DFT results

the transition state for diffusion of C into the Si/Ti-terminated C54-TiSi2(131) surface, axes a < b < c, 1.4 C atoms/nm², between its most stable site up to 2.15 Å deep and that 2.15 to 4.3 Å deep | rev-vdW-DF2 | vibrational frequency of C in the fixed host (lower of two modes across the path): 315 cm⁻¹ | vibrational frequency of C in the fixed host (higher of two modes across the path): 563 cm⁻¹
the transition state for diffusion of C into the Al-terminated NiAl(100) surface, 1.5 C atoms/nm², between its most stable site on the surface and that up to 2.15 Å deep | rev-vdW-DF2 (remark: the saddle leads to a state with a displaced host atom) | vibrational frequency of C in the fixed host (lower of two modes across the path): 408 cm⁻¹ | vibrational frequency of C in the fixed host (higher of two modes across the path): 577 cm⁻¹
C adsorbed on Sc-terminated ScSi(010), axes c < a < b, 1.7 C atoms/nm², most stable site | rev-vdW-DF2 | vibrational frequency of C in the fixed host (lowest of three modes): 260 cm⁻¹ | vibrational frequency of C in the fixed host (middle of three modes): 657 cm⁻¹ | vibrational frequency of C in the fixed host (highest of three modes): 687 cm⁻¹